First-principles data

GeV (P213) | hybrid DFT (HSE06) | N(E) within ~0.2 eV of EF: 0.317 states/eV per atom | GH: 54.08 GPa | Hill-averaged Young's modulus: 147.3 GPa | elastic stiffness constant C11: 252.7 GPa | elastic stiffness constant C12: 141.1 GPa | elastic stiffness constant C44: 52.96 GPa